Calculated properties

Task: estimate the r2SCAN molecular dynamics result for the recoil ejection of SiH from the surface of Si(110) with one chemisorbed hydrogen atom on every atop site (kick 50° from the outward normal at a random open azimuth to the group SiH as a whole, which has 3 Si-Si bonds to the surface and whose Si lies 1.22 Å below the highest atom, 1.25 nm² cell at 0 K, one trajectory after a recoil of 12.64 eV).
Answer: largest displacement in the slab (as the SiH comes clear) 2.03 Å

Q: What does LAK on r2SCAN geometries give for an In atom (bonded to 5 O at 2.06 to 2.51 Å) in a-InGaZnO4 (quenched sample no. 4, free of defects) (remark: such values missed their lab check, which had only other elements; a learned potential made the glass)?
A: The quadrupole coupling C_Q of ¹¹⁵In is 288 MHz.

Task: estimate the transition-state theory with Eckart tunneling on ωB97M-V//ωB97X-D3(BJ) result for the abstraction reaction IrCl3 + H → IrCl2 + HCl in the gas phase (remark: not checked against measurements; in ωB97M-V at 300 °C it's limited by collisions, so only an upper bound; overstated, as the saddle lies below the reactants; strong spin-orbit coupling is left out).
Answer: log10 of the rate constant in cm³ molecule⁻¹ s⁻¹ (100 °C, high-pressure limit) -8.7, log10 of the rate constant in cm³ molecule⁻¹ s⁻¹ (200 °C, high-pressure limit) -8.6, log10 of the rate constant in cm³ molecule⁻¹ s⁻¹ (300 °C, high-pressure limit) -8.6 and log10 of the rate constant in cm³ molecule⁻¹ s⁻¹ (400 °C, high-pressure limit) -8.5

Q: What does HSE06 ΔSCF on r2SCAN+rVV10 geometries give for a C atom (in a molecule with no bond to the surface; bonded to 2 H, N and C; one of 3 alike) of intact adsorbed NEt3 on α-cristobalite SiO2(101) slab with single (Q3) silanols at a coverage of 4.9 nm⁻² (surface coverage 0.61 nm⁻²) (remark: not checked against measurements)?
A: The core-level C 1s binding-energy shift (relative to C bonded to 2 H, N and C in gaseous NEt3) is 0.48 eV.

Q: What does r2SCAN+rVV10 give for a Ru self-adatom on Ru(0001) in the presence of 0.25 ML N (remark: this method missed its lab check on metal adatoms; functionals disagree on its spin; the slab's magnetism may be an artefact; the added element's arrangement is assumed)?
A: The adsorption energy from the free atom (negative if bound) is -4.662 eV.

Task: estimate the r2SCAN+rVV10 result for tetragonal P42/nmc ZrO2 with Y substituting 18.8% of the cation sites and charge-compensating vacancies on 4.69% of the O sites (fully relaxed Zr26Y6O61 supercell, one special quasi-random structure) (remark: nearer to cubic than to tetragonal).
Answer: mean Born effective charge of Y 3.96 e, mean Born effective charge of Zr 5.35 e and mean Born effective charge of O -2.67 e

Q: What does ωB97M-V without VV10//ωB97X-D3(BJ) give for gaseous Mo(PF3)4 (name: tetrakis(trifluorophosphine)molybdenum) (remark: not checked against measurements)?
A: The mean static electronic polarizability is 20.5 Å³.

Q: What does HSE06-D3(BJ)//r2SCAN+rVV10 give for WF6 adsorbed on a full inhibitor layer of bis(dimethylamino)dimethylsilane (bound by SiMe2(NMe2)2 + H* → SiC4H12N* + C2H7N; 1.8 per nm²) on amorphous Al2O3 with 7.2 OH/nm² (1.11 nm² supercell) (remark: not checked against measurements; one patch of a glass that a learned potential made; the slab has a lower form)?
A: The molecular adsorption energy (negative if bound) is -0.40 eV.

Task: estimate the HSE result for a calcium-on-yttrium substitution in cubic yttrium oxide (Ia-3) (substitutional site 8a, coordination number 6 with O ligands, mean bond length at the site 2.28 Å) (remark: a lower state may be missing; a charge may not be stable; the host's gap may be too narrow; not checked against measurements).
Answer: transition level above valence band (0/-1) 0.62 eV and transition level below conduction band (0/-1) 5.03 eV

Q: What does PBE0-D3(BJ)//ωB97X-D3(BJ) give for the gas-phase ion-pair formation e⁻ + Fe(CO)2(NO) → Fe(CO)2⁺ + NO⁻ + e⁻ (remark: not checked against measurements)?
A: The thermochemical threshold energy at 0 K is 8.43 eV.

Q: What does optB88-vdW//rev-vdW-DF2 give for dissociation of adsorbed NH3 into NH2* and H* on Si-terminated NiSi2(111) (remark: not checked against measurements)?
A: The reaction energy (each species adsorbed separately) is -0.37 eV.

Task: estimate the rev-vdW-DF2 result for the C2H5 + O → CH3CH + OH reaction with all species adsorbed on Ir(111) (remark: this method missed its lab check).
Answer: activation barrier from the separately adsorbed reactants 1.17 eV

Task: estimate the PBEsol + Boltzmann transport with a constant mean free path result for the Y-Zn compound Y2Zn17 (R-3m) (r2SCAN-relaxed structure) (remark: not checked against measurements).
Answer: transverse orbital magnetoresistance Δρ/ρ (averaged over three axes, with field times mean free path at 100 T nm) 4.5 %, transverse orbital magnetoresistance Δρ/ρ (averaged over three axes, with field times mean free path at 1000 T nm) 98 %, longitudinal orbital magnetoresistance Δρ/ρ (averaged over three axes, with field times mean free path at 100 T nm) 2.5 % and longitudinal orbital magnetoresistance Δρ/ρ (averaged over three axes, with field times mean free path at 1000 T nm) 30 %

Q: What does rev-vdW-DF2//r2SCAN+rVV10 give for HfCl4 adsorbed on a full inhibitor layer of butylphosphonic acid (bound by BuPO3H2 → PC4H10O3* + ½ H2; 5.6 per nm²), less one molecule per cell, on TiN(100) (clean surface) (1.78 nm² supercell) (remark: not checked against measurements)?
A: The molecular adsorption energy (negative if bound) is -0.38 eV.

Q: What does r²SCAN give for a neutral Ti vacancy in RuTi (Pm-3m) (rich limits set by the pure elements or spontaneous vacancies, ignoring other compounds) (remark: not checked against measurements)?
A: The formation energy (Ru-rich) is 2.16 eV and the formation energy (Ti-rich) is 3.86 eV.

Q: What does LAK on r2SCAN geometries give for an In atom (neighbours O at 2.08, 2.09, 2.11, 2.28 and 2.31 Å; nearest metal Ga at 3.06 Å; 3.32 Å from the defect) at interstitial H (charge 0; as H on metal; nearest metals Zn at 1.7 Å, Zn at 2.8 Å, Ga at 2.9 Å, In at 3.2 Å and In at 3.3 Å) in amorphous mixed oxide of indium, gallium and zinc in the atomic proportions 2:1:2 (remark: a learned potential made the glass; the structure isn't a minimum in HSE06; the isotropic part lacks core polarization; this form is never the stable one in HSE06)?
A: The isotropic ¹¹⁵In hyperfine coupling is -22.5 MHz, the principal ¹¹⁵In hyperfine value (smallest in size) is -22.0 MHz, the principal ¹¹⁵In hyperfine value (middle in size) is -22.1 MHz and the principal ¹¹⁵In hyperfine value (largest in size) is -23.3 MHz.

Q: What does r²SCAN give for P_Ta substitutional defect in amorphous TaN (site-averaged) (remark: a learned potential made the glass)?
A: The Bader charge of P is 0.59 e, the Bader volume of P is 13.3 Å³, the magnetic moment of P is 0.0 μB and the distance from P to its nearest atom is 1.75 Å.

Task: estimate the r2SCAN+rVV10 with HSE06 band edges result for interstitial P in 1T-HfS2 (P-3m1) (remark: a lower state may be missing; the guest may have taken a host atom's site).
Answer: transition level above valence band (+3/-1) 1.47 eV and transition level below conduction band (+3/-1) 0.38 eV

Q: What does r2SCAN + a wind-force scattering model give for the vacancy-mediated jump of one Ir solute atom into an adjacent vacant Mo site in molybdenum (Mo) (Im-3m) (migration path of 2.73 Å, initial-to-final site vector (0.5, 0.5, 0.5) in crystal coordinates) (remark: this method missed its lab check; its sign is often wrong in transition metals)?
A: The electron-wind coefficient K, the wind's effective charge times the resistivity (negative if pushed along the electron flow) (current along the jump) is -217 μΩ cm.

Task: estimate the HSE result for a rhodium-on-silicon substitution in 4H-silicon carbide (P6_3mc) (hexagonal Si site, spin moment 1 μB in charge state 0 and 2 μB in charge state -1) (remark: such values missed their lab check).
Answer: relaxation energy (charge 0, from the geometry of charge -1) 0.31 eV, Huang Rhys factor (charge 0, from the geometry of charge -1) 4.7, effective phonon energy (charge 0, along the 0/-1 configuration coordinate) 57 meV, relaxation energy (charge -1, from the geometry of charge 0) 0.32 eV, Huang Rhys factor (charge -1, from the geometry of charge 0) 4.6 and effective phonon energy (charge -1, along the 0/-1 configuration coordinate) 59 meV

Q: What does LAK on r2SCAN geometries give for an In atom (bonded to 4 O and 1 H; to 5 O without the defect; 1.84 Å from the defect) at an O vacancy holding one H (charge +1; as H on metal; the missing O was bonded to 3 In and 1 Zn; nearest metals Zn at 1.7 Å, In at 2.2 Å, In at 2.5 Å, In at 2.6 Å and In at 3.4 Å) in amorphous mixed oxide of indium, gallium and zinc in the atomic proportions 3:1:2 (remark: such values missed their lab check, which had only other elements; a learned potential made the glass; includes a lasting rearrangement of the glass)?
A: The quadrupole coupling C_Q of ¹¹⁵In is 180 MHz.

Task: estimate the r²SCAN result for the W-H pair (W on Cu's site and interstitial H) in Cu (Fm-3m) (108-site supercell, 4.04 Å apart, sharing 1 host neighbour, H beside 6 Cu) (remark: not checked against measurements).
Answer: binding energy (positive if they attract) 0.050 eV

Q: What does HSE06 on r2SCAN geometries give for an O atom (bonded to 2 In and 2 Zn; to 3 In and 1 Zn without the defect; 3.01 Å from the defect) at an O vacancy holding two H (charge 0; as two H on metals; the missing O was bonded to 3 In and 1 Zn; nearest metals In at 2.0 Å, In at 2.2 Å, In at 2.3 Å, Zn at 3.1 Å and Ga at 3.6 Å) in amorphous mixed oxide of indium, gallium and zinc in the atomic proportions 2:1:1 (remark: such values missed their lab check; a learned potential made the glass)?
A: The quadrupole coupling C_Q of ¹⁷O is -2.75 MHz.

Task: estimate the HSE result for P on Si's site next to interstitial H in β-Si3N4 (P63/m) (charge -1, spin 1/2, about C1 symmetry, nucleus: Si with 4 N at 1.73 to 1.75 Å, 2.91 Å from the atom with the most spin) (remark: this charge is never the stable one; the isotropic part lacks core polarization).
Answer: principal ²⁹Si hyperfine value (smallest in size) -25.2 MHz, principal ²⁹Si hyperfine value (middle in size) -25.7 MHz and principal ²⁹Si hyperfine value (largest in size) -31.3 MHz